Simulation summary

crystal & case & functional & remark & result \\
\hline
a-SiBCN containing 8 at.% H (Si28B24N54C8H10 cell) & one Ne atom, at one cell's lowest site, centred 2.47 Å from the nearest atom of the undisturbed glass, closest contact Ne to H 2.49 Å & r²SCAN+rVV10 & not checked against measurements; the glass is a bond-switching model & E_sol (vs. free gas, < 0 if bound) -0.16 eV; zero-point vibrational energy (ZPVE) correction to the solution energy 0.01 eV \\
interstitial Al atom in amorphous hydrogenated silicon nitride, a-SiN:H, containing 20 at.% H & charge 0, mean over cells' lowest sites & PBEsol on r²SCAN geometries & not checked against measurements; the glass is a bond-switching model; an electronic state is unsure; charge or spin leaves the guest in some cells; the guest binds to a flaw of the glass in some cells & dissolution energy relative to bulk Al 0.39 eV; E_sol vs. isolated Al atom -3.42 eV \\
amorphous HfO2 & one He atom, at one cell's lowest site, centred 2.57 Å from the nearest atom of the undisturbed glass, closest contact He to O 2.60 Å & PBE0-D3(BJ) on r²SCAN+rVV10 geometries & not checked against measurements; a learned potential made the glass & E_sol (vs. free gas, < 0 if bound) 0.07 eV \\
interstitial Ru in amorphous Ta39Al14N47 & relaxed from the largest voids, mean over sites & PBEsol on r²SCAN geometries & not checked against measurements; a learned potential made the glass & dissolution energy relative to bulk Ru 1.41 eV \\